DFT results

r2SCAN gives a scandium-for-cadmium substitution in zinc blende cadmium(II) telluride (charge +1) a mean Bader charge on 4 Te atoms at 2.8 Å from the defect centre of -0.81 e and a mean Bader charge on 11 Cd atoms at 4.7 Å from the defect centre of 0.60 e.